Compound & Symmetry & Functional & Result \\
\hline
AsNi$_{5}$Pt$_{6}$ & Immm & r2SCAN & Bader partial charge averaged over Ni sites 0.44 e; Bader partial charge averaged over Pt sites -0.42 e; Bader partial charge averaged over As sites 0.36 e \\
K$_{2}$NaP$_{2}$Tl & Ibam & r2SCAN+rVV10 & Bader partial charge averaged over K sites 0.76 e; Bader partial charge averaged over Na sites 0.80 e; Bader partial charge averaged over Tl sites 0.34 e; Bader partial charge averaged over P sites -1.33 e \\
Nb$_{6}$RhW & I4/mmm & r2SCAN & Bader partial charge averaged over Nb sites 0.35 e; Bader partial charge averaged over W sites -0.76 e; Bader partial charge averaged over Rh sites -1.32 e \\
Hf2C & P-3m1 & r2SCAN & Bader partial charge averaged over Hf sites 1.13 e; Bader partial charge averaged over C sites -2.26 e \\
LaZnBi2 & I4/mmm & r2SCAN+rVV10 & Bader partial charge averaged over La sites 1.46 e; Bader partial charge averaged over Zn sites -0.07 e; Bader partial charge averaged over Bi sites -0.69 e \\
Ga6MnY2 & #225 & r2SCAN & Bader partial charge averaged over Y sites 1.61 e; Bader partial charge averaged over Mn sites 0.26 e; Bader partial charge averaged over Ga sites -0.58 e \\
Ag$_{2}$CsF$_{8}$Hf & C2/m & r2SCAN & Bader partial charge averaged over Cs sites 0.94 e; Bader partial charge averaged over Ag sites 1.03 e; Bader partial charge averaged over Hf sites 2.91 e; Bader partial charge averaged over F sites -0.74 e \\
AcCu$_{2}$La$_{3}$O$_{8}$ & P4mm & r2SCAN+U & Bader partial charge averaged over La sites 2.11 e; Bader partial charge averaged over Cu sites 1.03 e; Bader partial charge averaged over Ac sites 2.22 e; Bader partial charge averaged over O sites -1.33 e \\